Simulation summary

Q: What does r2SCAN+U+rVV10 give for Fe3BiO6 in Pbcm?
A: The largest atomic moment is 3.94 μB, the magnetisation is 0.00 T and the lead of parallel spins over the best other order is -147 meV per magnetic atom.

Task: estimate the r2SCAN+U result for ScMnCdHoO6 in P-1 (remark: 4f moments left out).
Answer: largest atomic moment 2.60 μB, magnetisation 0.00 T and lead of parallel spins over the best other order -4 meV per magnetic atom